La3BiO6 (R-3) was studied in DD-r2SCANH, where its calculated widest gap near the Fermi level equals 4.558 eV and its calculated gap between filled and empty levels equals 4.558 eV.
Within HSE06, neutral V(Zr) (site 2 of 2) in zirconium titanium ruthenium nitride (Zr2TiRuN4) (P21/m, No. 11) (supercell of 32 atoms) is found to have a density of states within about 0.4 eV of the Fermi level of 0.153 states/eV per atom.
Within GGA-PBEsol, the Ru-Pt-Cu-Al compound RuPtCuAl (Pmmm, No. 47) is found to have a volume of 13.2 Å³ per atom.
Within r²SCAN, the (010) facet of calcium gallium germanide (Ca3Ga2Ge4) (C2/m, No. 12) (film thickness 6.1 Å) is found to have a mean distance to the nearest neighbour of 2.673 Å, a distance between the film's outermost nuclei of 4.452 Å and a shortest distance between two atoms of 2.451 Å.
Within LDA, the (100) facet of barium silver gallium germanide (BaAgGaGe2) (I-4m2, No. 119) (film thickness 4.6 Å) is found to have a work function of 3.37 eV.
Within r²SCAN, Zn2Cd2S3Se (Cm, No. 8) is found to have an energy of formation of -0.87 eV per atom.
Within SevenNet-0 (machine-learned potential), neutral V(As) in B6N3P2As (P3m1, No. 156) (relative to the pure elements, supercell of 48 atoms) is found to have a defect formation energy of -0.77 eV.
NiAs-type ScTe (P63/mmc, No. 194) was studied in r²SCAN, where its density of states within about 0.4 eV of the Fermi level equals 0.749 states/eV per atom.
Within PET-OMAD-S (machine-learned potential), neutral V(O) (site 1 of 2) in zirconium oxide (Zr2O) (P-31m, No. 162) (Zr-rich environment, 27 atoms per supercell) is found to have a defect formation energy of 0.16 eV.
Within LDA, Ta(Sr) in cubic double perovskite NbAlSr2O6 (substituted fraction x = 1/8) is found to have a calculated widest gap near the Fermi level of 1.916 eV and a calculated gap between filled and empty levels of 0.328 eV.
A neutral Ar interstitial in ZrVI6 (P-31m) (24-atom cell) was studied in rVV10 (remark: not the ground state), where its calculated gap between filled and empty levels equals 0.097 eV.
Within rVV10, a two-dimensional crystal of GaSF (R3m, No. 160) (2 layers thick) (remark: doubtful) is found to have an electron affinity of 4.02 eV.
Within HISS, the (10-10) facet of La-Zn-Bi compound La6ZnBi2 (P-62m, No. 189) (film thickness 15.0 Å) (remark: doubtful: it includes the strain energy of another functional's geometry) is found to have a surface energy of 0.71 J/m².
Cl substituting for O in Cs2Rb2OBr2 (I4/mmm) (1 in 5) was studied in HSE06, where its calculated widest gap near the Fermi level equals 2.010 eV and its calculated gap between filled and empty levels equals 0.000 eV.
Within AM05, Br(Se) (site 3 of 4) in magnesium lead selenide (MgPb2Se3) (P-3m1, No. 164) (substituted fraction x = 1/18) is found to have a calculated gap between filled and empty levels of 0.000 eV.
Within vdW-DF2, neutral V(Zn) (site 3 of 5) in Zn5MgS2Se4 (Cm, No. 8) (relative to the pure elements, supercell of 24 atoms) (remark: doubtful: it includes the strain energy of another functional's geometry) is found to have a defect formation energy of 3.55 eV.